DFT results

We ran r²SCAN molecular dynamics on the recoil ejection of H from the surface of GaN(10-10) terminated by one F per surface Ga atom and one H per surface N atom (0.99 nm² slab at 0 K, H launched at 5.469 eV along the outward normal from 0.65 Å below the top atom, 1 bond to substrate N, single run) and found that its force pulling the H back (at 1.79 fs) is 4.85 eV/Å, its force pulling the H back (at 4.33 fs) is 2.53 eV/Å, its force pulling the H back (at 8.36 fs) is 0.83 eV/Å, its force pulling the H back (at 14.17 fs) is 0.28 eV/Å and its force pulling the H back (at 21.49 fs) is 0.10 eV/Å.

We ran r²SCAN molecular dynamics on the recoil ejection of H from the surface of Si(111), with one H on each top Si atom, then modified (added HCl: 0.9 per nm²) (kick along the outward normal to the H atom, which has 1 H-Si bond to the surface and is outermost, 1.15 nm² cell at 0 K, one trajectory after a recoil of 3.593 eV) and found that its force pulling the H back (at 2.18 fs) is 2.92 eV/Å, its force pulling the H back (at 5.1 fs) is 2.31 eV/Å, its force pulling the H back (at 9.62 fs) is 0.71 eV/Å and its force pulling the H back (at 15.06 fs) is 0.32 eV/Å.